When Pu3F8 [Pm-3m] is calculated with r2SCAN meta-GGA, the site moments (Pu) is 4.74 μB.

We ran r2SCAN meta-GGA on Y2CoPd [P4/mmm] and found that its site moments (Y) is -0.13 μB, its site moments (Co) is 1.53 μB and its site moments (Pd) is 0.04 μB.